bare (001) surface of C54-TiSi2, surface Ti atom (bonded to 7 Si, and to N of the adsorbate; 0.1 Å below the adsorbate-free surface's top heavy atom) beside intact adsorbed NH, coverage 0.64 per nm² / r2SCAN+rVV10 (remark: the thin slab distorts; the surface is metastable, as it has a lower form) / shortest bond length Ti-Si 2.48 Å / longest bond length Ti-Si 2.82 Å / bond length Ti-N (to the adsorbate) 2.44 Å